## Ti<sub>3</sub>Ru<sub>2</sub>Al in P4/mmm
DFT-PBE results
density of states within about 0.2 eV of the Fermi level: 0.619 states/eV per atom

## MgSnO<sub>2</sub> in P-4m2, same cell size and shape as MgZnO<sub>2</sub>
DFT-PBEsol results
density of states within about 0.2 eV of the Fermi level: 0.139 states/eV per atom